Formula, System, Functional, Remark, Smallest bonded Al–O distance [Å], d_max(Al–O) [Å], Substrate–adsorbate bond distance d(Al–O) [Å]
bare non-crystalline Al2O3, "surface Al atom (bonded to 4 O, and to O of the adsorbate; 1.1 Å below the adsorbate-free surface's top heavy atom) beside intact adsorbed acetic acid, at a coverage of 0.90/nm²", r2SCAN+rVV10, "one small patch, and a learned potential made the glass; at best metastable, as a reacted form is lower", 1.77, 1.88, 1.89